Calculated properties

Q: What does DD-r2SCAN + one-dimensional multiphonon theory with HSE06 coupling give for the Rh_Hf defect in m-HfO2 (net spin 0 μB at charge -1 and 1 μB at charge -2) (remark: such values missed their lab check badly, and real capture can be far faster)?
A: The direct multiphonon capture cross-section at 300 K (electron capture at charge -1) is 5.2e-19 cm².